With DFT (r2SCAN), we obtain for an O atom (neighbours Zn at 1.85 Å (which has 4 O), Ga at 1.91 Å (5 O), In at 2.21 Å (6 O); 2.18 Å from the defect) at an O vacancy holding one H (charge +1; as H on metal; the missing O was bonded to 1 In, 1 Ga and 2 Zn; nearest metals Ga at 1.9 Å, Zn at 2.1 Å, Zn at 2.5 Å, In at 2.6 Å and Ga at 3.5 Å) in non-crystalline InGaZnO4 formed by cooling at 3 kelvin per picosecond (remark: not checked against measurements; a learned potential made the glass; without the cell's charged background, about 0.2 eV higher per unit of positive charge; with the core hole its sign may differ) an initial-state chemical shift of the O 1s binding energy from its mean in the defect-free film of -0.46 eV and an initial-state ΔBE(O 1s) vs. the same atom without the defect of 0.45 eV.